First-principles data

Co2ZrSi2 (space group I4/mmm), neutral Si vacancy, 25-atom cell
functional: PBE
density of states within about 0.4 eV of the Fermi energy: 0.717 states/eV per atom

Hf2CSn MAX phase (space group P63/mmc)
functional: LDA
density of states within about 0.4 eV of the Fermi energy: 0.348 states/eV per atom

Fe2PtNi9 (space group P4/mmm), Cu_Ni center (site 1 of 4), 11.1% Cu-doped
functional: TPSS
density of states within about 0.4 eV of the Fermi energy: 0.994 states/eV per atom
spin polarisation near the Fermi level: -51.15 %
total magnetic moment per cell: 10.32 Bohr magnetons
maximum spin magnetic moment on a single atom: 2.848 Bohr magnetons

ScTaB4 (space group Pmmm), Nb_Sc center, site fraction 1/4
functional: PBE
density of states within about 0.4 eV of the Fermi energy: 0.178 states/eV per atom

ordered Hf0.6Zr0.4N (space group R-3m)
functional: r2SCAN+SOC
density of states within about 0.4 eV of the Fermi energy: 0.294 states/eV per atom

Zr3CN (space group R-3), C_i^{0} center, cell size N_atoms = 30
functional: PBEsol
density of states within about 0.4 eV of the Fermi energy: 0.507 states/eV per atom

Pd4Al3Ge (space group R3), Si_Ge center, site fraction 1/4
functional: r2SCAN
density of states within about 0.4 eV of the Fermi energy: 0.206 states/eV per atom

CaMn2PAs (space group P3m1), Sr substituting for Ca, 1 in 6
functional: r2SCAN
remark: doubtful: it relaxed to a cell whose proportions differ from the given one's by over 8%
density of states within about 0.4 eV of the Fermi energy: 0.310 states/eV per atom
spin polarisation near the Fermi level: -21.88 %
total magnetic moment per cell: 58.5 Bohr magnetons
maximum spin magnetic moment on a single atom: 4.247 Bohr magnetons

ordered NiGe0.25Si0.75 (space group R3), As_Ge center, site fraction 1/4
functional: PBEsol
density of states within about 0.4 eV of the Fermi energy: 0.391 states/eV per atom

Ge4SnC3 (space group P3m1), V_Sn^{0} center, cell size N_atoms = 32
functional: PBE
remark: doubtful
density of states within about 0.4 eV of the Fermi energy: 0.214 states/eV per atom

ZrPt3Si4 (space group Pm)
functional: r2SCAN+D3(BJ)
density of states within about 0.4 eV of the Fermi energy: 0.415 states/eV per atom

La3Co4Sn13 (space group Pm-3n)
functional: LDA
remark: doubtful
density of states within about 0.4 eV of the Fermi energy: 0.411 states/eV per atom

NbW2CrP2 (space group P4mm)
functional: PBE
density of states within about 0.4 eV of the Fermi energy: 0.551 states/eV per atom

ordered NbS0.75Se1.25 (space group P3m1), As_Se center (site 5 of 5), site fraction 1/15
functional: PBE+D3(BJ)
density of states within about 0.4 eV of the Fermi energy: 0.719 states/eV per atom

TaNbS4 (space group P63/mmc)
functional: LDA
density of states within about 0.4 eV of the Fermi energy: 0.536 states/eV per atom

Ta3AlSi2C5 (space group Cm)
functional: PBEsol
density of states within about 0.4 eV of the Fermi energy: 0.176 states/eV per atom

TaNbCN (space group R3m), O_i^{0} center, cell size N_atoms = 28
functional: r2SCAN
density of states within about 0.4 eV of the Fermi energy: 0.290 states/eV per atom

LaPd2Ga3 (space group P6/mmm)
functional: PBEsol
density of states within about 0.4 eV of the Fermi energy: 0.424 states/eV per atom

PtCuNi (space group F-43m), V_Pt^{0} center, cell size N_atoms = 24
functional: PBEsol
remark: doubtful
density of states within about 0.4 eV of the Fermi energy: 1.350 states/eV per atom
spin polarisation near the Fermi level: -47.57 %
total magnetic moment per cell: 6.713 Bohr magnetons

fluorite-type Al2Cu, Co_Cu center, 25% Co-doped
functional: SCAN
density of states within about 0.4 eV of the Fermi energy: 0.357 states/eV per atom

PbTiSe3 (space group R3m)
functional: rev-vdW-DF2
density of states within about 0.4 eV of the Fermi energy: 0.455 states/eV per atom

zirconium sulfocarbide MAX phase, Ti_Zr center, site fraction 1/16
functional: PBEsol
density of states within about 0.4 eV of the Fermi energy: 0.229 states/eV per atom

MnTaSe2Te2 (space group P-6m2), Pb substituting for Mn, 1 in 4
functional: rVV10
remark: not the ground state
density of states within about 0.4 eV of the Fermi energy: 0.648 states/eV per atom
spin polarisation near the Fermi level: 1.10 %
maximum spin magnetic moment on a single atom: 2.733 Bohr magnetons

Zr4CN3 (space group Pm-3m)
functional: rev-vdW-DF2
remark: doubtful
density of states within about 0.4 eV of the Fermi energy: 0.296 states/eV per atom